| formula | symmetry | case | functional | remark | result |
|---|---|---|---|---|---|
| Zr$_3$AgZn$_2$ | P4/mmm | - | HISS | - | density of states N(E) averaged over approximately E$_F$ ± 0.4 eV 0.505 states/eV per atom |
| Nb$_2$MoReS$_8$ | Imm2 | point defect $\mathrm{Cl_{S}}$ (site 3 of 4), 1 in every 16 substituted | GFN1-xTB (tight binding) | doubtful: the average over energy may be far from the value at the Fermi level itself, and can even change the other way | density of states N(E) averaged over approximately E$_F$ ± 0.4 eV 0.614 states/eV per atom |
| Sc12Te11BrS12 | Imm2 | - | DFT-PBEsol | - | density of states N(E) averaged over approximately E$_F$ ± 0.4 eV 0.342 states/eV per atom |
| VIr$_6$Rh | P4/mmm | point defect $\mathrm{W_{V}}$, 1 in every 4 substituted | vdW-DF-C09 | - | density of states N(E) averaged over approximately E$_F$ ± 0.4 eV 0.936 states/eV per atom |
| Mg$_4$IrCu | P4/mmm | - | AM05 | - | density of states N(E) averaged over approximately E$_F$ ± 0.4 eV 0.296 states/eV per atom |
| Sc$_4$IrCu$_2$Al | R$\bar{3}$m | point defect $\mathrm{Zn_{Cu}}$, 1 in every 8 substituted | DFT-PBEsol | - | density of states N(E) averaged over approximately E$_F$ ± 0.4 eV 0.617 states/eV per atom |
| SrMg$_6$Al$_2$ | P4/mmm | - | MS-B86bl | - | density of states N(E) averaged over approximately E$_F$ ± 0.4 eV 0.401 states/eV per atom |
| MnRhAsO | P4/nmm | - | DFT-PBEsol | - | density of states N(E) averaged over approximately E$_F$ ± 0.4 eV 0.351 states/eV per atom; maximum site-projected spin moment 3.611 Bohr magnetons |
| Hf$_3$Ir$_5$B$_2$ | P4/mbm | point defect $\mathrm{Co_{Ir}}$ (4-fold site), 1 in every 20 substituted | DFT-PBEsol | - | density of states N(E) averaged over approximately E$_F$ ± 0.4 eV 0.333 states/eV per atom |
| CuF$_3$ | Im$\bar{3}$ | - | DFT (LDA) | - | density of states N(E) averaged over approximately E$_F$ ± 0.4 eV 0.489 states/eV per atom |
| Hf$_2$Zr$_2$Ti$_3$N$_7$ | R3m | point defect $\mathrm{Pb_{Ti}}$ (site 3 of 3), 16.7% Pb doping | r2SCAN+SOC | - | density of states N(E) averaged over approximately E$_F$ ± 0.4 eV 0.309 states/eV per atom |
| WCr$_2$BiO$_8$ | Cmmm | neutral point defect $\mathrm{v_{O}}$ (next to 2 Cr), simulation box of 24 atoms | DFT-PBEsol | - | density of states N(E) averaged over approximately E$_F$ ± 0.4 eV 0.239 states/eV per atom; spin polarization around the Fermi energy 79.51 %; total magnetization of the cell 12 Bohr magnetons; maximum site-projected spin moment 2.351 Bohr magnetons |